calcium lead iodide (CaPb<sub>3</sub>I<sub>8</sub>) (R-3m) | a symmetry test for polarity (on r2SCAN+rVV10's structure) | ideal switching field 0.0 MV/cm
Na<sub>3</sub>YF<sub>6</sub> (sodium hexafluoroyttrate) (R3) | a switching path (energies and Berry phases in LDA) | ideal switching field 60.5 MV/cm
Na<sub>2</sub>Ca<sub>2</sub>Br<sub>3</sub>Cl<sub>3</sub> (R3) | a switching path (energies and Berry phases in r2SCAN) | ideal switching field 17.5 MV/cm
ε-iron(III) oxide-hydroxide | a switching path (energies and Berry phases in r2SCAN+rVV10) | ideal switching field 25.0 MV/cm
bismuth tin telluride (Bi<sub>4</sub>SnTe<sub>7</sub>) (P-3m1) | a switching path | ideal switching field 0.0 MV/cm
Al<sub>4</sub>CrO<sub>5</sub>(OH)<sub>5</sub> (Cm) | a switching path (energies and Berry phases in r2SCAN+rVV10) | ideal switching field 6.7 MV/cm
NaTiO(AsO<sub>4</sub>) (Pna2<sub>1</sub>) | a switching path (energies and Berry phases in r2SCAN) | ideal switching field 16.5 MV/cm
K<sub>5</sub>NaO<sub>2</sub>Cl<sub>2</sub> (Amm2) | a switching path (energies and Berry phases in r2SCAN+rVV10) | ideal switching field 35.6 MV/cm